Calculated properties

With HSE12s, we obtain for Cs2SiAsP (Ima2) a calculated band gap of 1.8 eV.